According to r2SCAN molecular dynamics, the recoil ejection of CuCl from the surface of surface obtained by adding 7.9 Cl atoms per nm² to bare Cu(100) (kick along the outward normal to the group CuCl as a whole with ligands that it shared with its neighbours, which has 8 Cu-Cu, 1 Cu-Cl and 3 Cl-Cu bonds to the surface and whose Cu lies 1.66 Å below the highest atom, 1.01 nm² cell at 0 K, one trajectory after a recoil of 6.533 eV) has a magnetic moment within the CuCl's atomic spheres (at 129.41 fs) of 0.00 μB, a magnetic moment within the CuCl's atomic spheres (at 154.88 fs) of 0.00 μB, a magnetic moment within the CuCl's atomic spheres (at 179.69 fs) of 0.00 μB, a magnetic moment within the CuCl's atomic spheres (at 212.71 fs) of 0.00 μB and a magnetic moment within the CuCl's atomic spheres (at 257.17 fs) of 0.00 μB.